crystal  space group  case  functional  work function [eV]
Pd5Rh(1 0 1) slab  P4/mmm, #123  d_slab = 10.6 Å  r²SCAN+SOC  4.81
ZnAu2MgBa(1 0 0) slab  I-4m2, #119  d_slab = 6.5 Å  HISS  3.30
Pd2Sc2Ca(1 0 0) slab  P4/mbm, #127  d_slab = 3.9 Å  r²SCAN  3.35
Al2Hf3  -  slab cut parallel to the (100) plane, ≈11 Å thick, Al → In substitution at the outermost Al sites  PBEsol  3.93
ZnCu2RuY4(11-20) slab  R-3m, #166  d_slab = 12.2 Å  r²SCAN  3.28
Sc2RuZn2  I4/mmm  (101) surface, 6.3 Å film  r²SCAN  3.27
Pt2Ta(0 0 1) slab  Immm, #71  d_slab = 12.7 Å  vdW-DF-cx  4.96
Sn2GaSb(1 1 0) slab  I-42d, #122  d_slab = 4.5 Å  HSE06  4.30